DFT results

We ran PBE on tetragonal ordered BaZr₀.₅Hf₀.₅O₃ (No. 123) (in the Ba₂ZrTiO₆ lattice) and found that its theoretical lowest direct band-gap energy E_dir is 3.507 eV.